DFT results

15R-ZnS (R3m), +2.4% uniaxial strain along [11-20] by PBEsol => computed E$_g$^dir 2.053 eV; vs experimental value: unstrained ZnS (sphalerite, F-43m): band gap 3.6 eV
In$_2$CF$_2$ (P$\bar{3}$m1) by HSE06 => computed E$_g$^dir 0.411 eV